Computed values

r²SCAN predicts that tetragonal IrRhAl₂ (P4/mmm, tetragonal) (remark: without LO-TO splitting) has an ω_max(Γ) of 343 cm⁻¹. r²SCAN gives B2 MgAg (Pm3̄m, cubic) (under an applied pressure of 5 GPa) (remark: without LO-TO splitting) an ω_max(Γ) of 230 cm⁻¹.